First-principles data

According to DFT-r2SCAN, an O atom (bonded to 2 Ga and 1 Zn; 3.23 Å from the defect) at interstitial H (charge +1; as a hydroxyl; nearest metals Ga at 2.3 Å, Zn at 2.4 Å, Ga at 2.4 Å, Ga at 2.6 Å and Zn at 2.7 Å) in a-Ga-Zn-O (cation ratio Ga:Zn = 1:2) (remark: not checked against measurements; a learned potential made the glass; without the cell's charged background, about 0.2 eV higher per unit of positive charge; with the core hole its sign may differ) has an initial-state O 1s core-level binding energy shift relative to the O average in the defect-free film of 0.40 eV and an initial-state contribution to the O 1s binding energy shift, referenced to the same atom with no defect present of 0.18 eV.

At the r²SCAN on r²SCAN+rVV10 geometries level, a Si atom (in SiH3; bonded to 3 H, and to N of the surface) of the adsorbed product of the step N-H* + SiH3(NiPr2) → N-SiH3* + HNiPr2 on AlN(10$\bar{1}$0) with one NH$_{2}$ on each surface Al atom and one H on each surface N atom (surface coverage 1.08 nm⁻²) (remark: the product may have lower forms) shows an initial-state Bader charge of Si (no core hole) of 2.73 e, a Bader charge on Si in the core-hole state, including the charge of the hole of 2.12 e and a Bader electrons gained by the adsorbate upon core-hole creation (overestimates the charge transfer) of 0.38.

According to r²SCAN on HSE06 geometries, a vacant Si site adjacent to a Sn-on-Ge substitution in zinc-blende SiGe (an ordered alloy, charge 0, spin 1, about C3v symmetry, nucleus: Si with 4 Ge at 2.40 Å, 5.99 Å from the atom with the most spin, mean of 6 alike) (remark: the ground state is unsure; probably depends on the cell's size) has a local spin population from Voronoi analysis of 0.012 electrons.

According to HISS, P on Si's site near the interface of nitrided SiO2 on the polar faces of 4H-SiC (3.3 Å into 4H-SiC from interface 1, Si face (0001) of 4H-SiC against nitrided SiO$_{2}$) (remark: one site in one model; shallow levels aren't counted) has a lowest-formation-energy charge state with the Fermi level at the valence band edge of 4H-SiC of 1 e and a most stable charge state when E$_{F}$ lies at the CBM of 4H-SiC of -1 e.

At the DD-r²SCAN level, a F-on-O substitution in α-quartz germania (P3$_{1}$21) (total spin moment of 0 μB in the +1 charge state and 1 μB in the 0 charge state) (remark: one charge is never the lowest (negative U)) shows a (1+/0) level relative to the valence band maximum of 5.98 eV and a (1+/0) level's depth below the conduction band minimum of 1.84 eV.

At the HISS level, a vacant O site adjacent to a C-on-O substitution in α-aluminum oxide (μ$_{tot}$(q = -1) = 1 μB, μ$_{tot}$(q = -2) = 0 μB, q = -2 in a metastable atomic configuration) (remark: such barriers missed their lab check, and real ones can be far lower) shows a classical barrier to electron trapping by the defect in charge state -1, from configuration-coordinate curves of 0.59 eV and a Marcus-theory energy barrier to electron capture, initial charge -1 of 0.59 eV.

According to DD-PBE0 on HSE06 geometries, Ag on Ga's site in beta-Ga2O3 (C2/m) (charge -1, spin 1/2, on the Ga site with 6 O at a mean 2.00 Å, about C1 symmetry, nucleus: Ga with 6 O at 1.95 to 2.10 Å, 3.14 Å from the atom with the most spin) has a C$_{Q}$(⁶⁹Ga) of 14.5 MHz and a local spin population from Voronoi analysis of -0.002 electrons.

At the HSE06 ΔSCF on r²SCAN geometries level, an O atom (of a hydroxyl; neighbours Zn at 1.98 Å (which has 4 O), In at 2.27 Å (5 O), In at 2.31 Å (5 O); H at 0.988 Å; 0.99 Å from the defect) at two interstitial H from a split H2 (charge 0; as one H on metal and a hydroxyl; the metals nearest to either H are Zn at 1.6 Å, Zn at 2.5 Å, In at 2.6 Å, In at 2.6 Å and In at 2.8 Å) in amorphous 1:1:2 indium-gallium-zinc oxide (remark: a learned potential made the glass) shows an O 1s core-level shift (CLS) from the mean O binding energy in the pristine film of 0.98 eV.

At the r²SCAN+rVV10 level, the band of the scissor of CH2 bonded to two C (one mode per cell) at the reacting site after the step Si-H* + Ru(EtCp)(dmpd) → Si-Ru(EtCp)* + Hdmpd (dmpd = 2,4-dimethylpentadienyl) on 2×1-reconstructed (100) face of silicon with one hydrogen atom chemisorbed on every dimer atom (in-plane cell area of 1.2 nm²) (remark: the product may have lower forms) shows a contrib. of named motion to band of 77 %.

At the PBEsol on r²SCAN geometries level, Os in solid solution in titanium disilicide (TiSi$_{2}$) (Fddd) (chemical-potential range limited by precipitation of the pure elements or by vacancies forming spontaneously, without other compounds as competing phases) (remark: not checked against measurements) shows an activation energy for interstitial diffusion at equilibrium under Ti-rich conditions, referenced to the most stable site of 2.83 eV and an activation energy for interstitial diffusion at equilibrium under Si-rich conditions, referenced to the most stable site of 4.84 eV.

At the HSE06 on r²SCAN geometries level, an O atom (bonded to 2 Ga and 1 Zn; 2.86 Å from the defect) at an O vacancy holding two H (charge +2; as one H on metal and a hydroxyl; the missing O was bonded to 2 Ga and 1 Zn; nearest metals Ga at 1.8 Å, Ga at 1.9 Å, Zn at 3.2 Å, Ga at 3.4 Å and Ga at 3.5 Å) in a-Ga-Zn-O (cation ratio Ga:Zn = 2:1) (remark: such values missed their lab check; a learned potential made the glass) shows a nuclear quadrupole coupling constant C_Q of ¹⁷O of 5.35 MHz.

At the r²SCAN+rVV10 level, Sb/Pt(100), single adatom at a close-packed step (remark: the program warned about an electronic state) shows a step-foot site energy referenced to the terrace of 0.088 eV.

According to rev-vdW-DF2//r²SCAN+rVV10, the reaction F* + H* → HF (ligand's removal by adsorbed hydrogen; following HF → F* + H*) on unpassivated Al(111) surface (A = 1.10 nm² per surface cell) (remark: not checked against measurements) has a reaction barrier of 1.30 eV and a ΔE‡_rev (adsorbed products) of 0.24 eV.

According to DFT-r2SCAN, F-43m AlSb containing 2.7×10²⁰ cm⁻³ of C_Sb defects (1.56% of Sb sites) (ordered doping with neutral centers, lattice parameters constrained to undoped r2SCAN+rVV10 values, excluding spin-orbit coupling) (remark: not checked against measurements) has a theoretical band gap E$_{g}$ of the undoped host of 1.469 eV.

At the r²SCAN+rVV10//rev-vdW-DF2 level, WOCl$_{4}$* dissociation to WCl$_{4}$* + O* over Si-precovered, Si-terminated tetragonal WSi$_{2}$(112) (14.5 adatoms/nm²) (in-plane cell area 1.24 nm²) (remark: the same calculation in rev-vdW-DF2 missed its lab check on clean surfaces' barriers; the barrier may be too high, as the path starts above the reactants' lowest state; the saddle has no imaginary mode on a rigid slab; the search may have missed a lower arrangement of the layer; the clean surface was searched harder than the layer; further bonds break past the saddle) shows a transition-state energy relative to that on the clean surface, both referenced to the gas phase of -0.07 eV.

According to r²SCAN+rVV10, the W monomer on Mo(110) with a quarter of the first-layer atoms replaced by Ga (remark: the added element's arrangement is assumed) has a shortest interatomic distance to Mo at the equilibrium adsorption site (lowest in energy) of 2.39 Å, an adatom z coordinate at its ground-state site, with the clean surface's topmost atom at z = 0 of 1.55 Å, a Bader charge at the most stable site of -0.16 e and an absolute Hirshfeld spin moment of the adatom at its most stable site of 0.00 μB.